First-principles data

r2SCAN run on ScTh2SiN5 [Imma, No. 74] finished: mass density = 8.35 g/cm³, energy of cohesion = 6.63 eV per atom
r²SCAN+rVV10 run on NdIrPt2Be2 [Pmma] finished: mass density = 13.76 g/cm³, ΔE vs. competing phases = -27 meV atom⁻¹, Fermi-level density of states = 0.34 per eV per atom
PBEsol run on NaGeBr3 [R3c] finished: mass density = 3.73 g/cm³
vdW-DF-cx run on BaHgOTe [Cmc2_1, No. 36] finished: mass density = 7.15 g/cm³, ΔE vs. competing phases = 191 meV atom⁻¹
r²SCAN+rVV10 run on K2Cu3S3 [P6_3/mcm, No. 193] finished: mass density = 3.26 g/cm³, ΔE vs. competing phases = 72 meV atom⁻¹, energy of cohesion = 3.64 eV per atom, Fermi-level density of states = 0.22 per eV per atom
r2SCAN run on Ca2PdTiO6 [R3] finished: mass density = 4.44 g/cm³, ΔE vs. competing phases = 82 meV atom⁻¹, energy of cohesion = 5.49 eV per atom
r²SCAN+U run on LiAg2CoF6 [I4/m], no spin finished: mass density = 5.84 g/cm³
r²SCAN+D4 run on WMoO6 [Pm, No. 6] finished: mass density = 6.24 g/cm³, ΔE vs. competing phases = 52 meV atom⁻¹